Computed values

crystal; symmetry; system; measured; theory; remark; result
Ag3Cu3Sn2; Pmm2; +1% biaxial strain in the (001) plane; -; PBEsol; -; volume 16.2 Å³/atom
Ba₂ZrTiO₆; #225; ε_[110] = -0.5%, uniaxial; -; rigid-ion Morse (force field); -; "energy relative to the unstrained cell 0.256 meV/atom; uniaxial stress, positive in tension -1.206 GPa"
GaAs; -; biaxial ε∥ = -3%, (001) plane; unstrained GaAs (zincblende, F-43m): electron mass 0.068 m_e; PBEsol; -; mean electron mass 0.03 m_e
SnHgS₂; #99; -; -; LDA; -; mean Fermi velocity 7.828 10⁵ m/s
Ga₃P₂As; #156; -; -; PBEsol+D3; -; "elastic constant C13 43.59 GPa; elastic constant C33 166.6 GPa; elastic constant C44 41.64 GPa"
HgCd₃S₂Se₂; #25; -; -; r²SCAN; -; mean electron mass 0.08 m_e
ZrBr4; P2/c; +3% biaxial strain in the (001) plane; -; GLLB-SC; doubtful; mean electron mass 2.80 m_e
Cu₂ScAlO₄; #164; -; -; r²SCAN; without LO-TO splitting; top optical phonon 771 cm-1